DFT results

3C-SiC, substitutional scandium on the silicon site, 3C polytype, charge 0, spin 1/2, about C3v symmetry, nucleus: Si with 4 C at 1.88 to 1.89 Å, 3.3 Å from the atom with the most spin, mean of 3 alike by r2SCAN on HSE06 geometries → Voronoi spin population of the atom -0.002 electrons
m-HfO2, substitutional lutetium on the hafnium site, charge +1, spin 1, about C1 symmetry, nucleus: Hf with 7 O at 2.04 to 2.23 Å, 2.14 Å from the atom with the most spin by DD-PBE0 on HSE06 geometries (remark: a lower, rearranged state exists) → Voronoi spin population of the atom -0.014 electrons
diamond cubic Si in Fd-3m, Bi on Si's site next to Zn on Si's site, charge 0, spin 1/2, about Cs symmetry, nucleus: Si with 4 Si at 2.35 to 2.36 Å, 3.76 Å from the atom with the most spin by DD-PBE0 on HSE06 geometries (remark: probably depends on the cell's size) → Voronoi spin population of the atom 0.029 electrons